Computed values

| Crystal | Symmetry | System | Functional | Remark | Result |
|---|---|---|---|---|---|
| Mn₃Fe₃Ni₄(110) slab | P4/mmm | 5.2 Å thick | HSE06 hybrid DFT | doubtful: it includes the strain energy of another functional's geometry | surface energy γ 0.74 J/m² |
| Co₃AlCu₃ | Cm | - | DFT (PBEsol) | - | mean atomic volume 11.5 Å3/atom |
| TlCrVI₆(112̄0) slab | P312 | 7.1 Å thick | TASK | - | net magnetization 0.67 μ_B/atom |
| TiNbMo₂N₄(112̄0) slab | P6̄m2 | 4.3 Å thick | MACE-MPA-0 (machine-learned potential) | - | surface energy γ 2.10 J/m² |
| Ca₂AgBiSe₄ | P2/m | neutral vacancy on the bismuth sublattice, cell size N_atoms = 32 | vdW-DF2 | doubtful: the moment doesn't fit the electron count, so bands are partly filled on this k-mesh | M_tot per cell 1.133 μB; largest local magnetic moment (spin contribution) 0.119 μB |
| Fe₁₅GaGe₄ | P4/mmm | silicon-on-germanium substitution (site 2 of 2), dopant: Si, 25% | r²SCAN+rVV10 | - | mean density of states in a window of roughly ±0.4 eV centred on E_F 0.470 states/eV per atom; degree of spin polarisation around E_F -4.11 %; M_tot per cell 38.09 μB; largest local magnetic moment (spin contribution) 2.732 μB |
| YPdNiIn | F-43m | - | r2SCAN meta-GGA | - | mean density of states in a window of roughly ±0.2 eV centred on E_F 0.565 states/eV per atom; average band velocity magnitude at E_F 5.809 10⁵ m/s |
| Cu₂Al₂S₂TeSe | Pm | - | HSE06 hybrid DFT | - | average distance from Te to its 4 nearest neighbors 2.582 Å; average distance from Se to its 4 nearest neighbors 2.446 Å |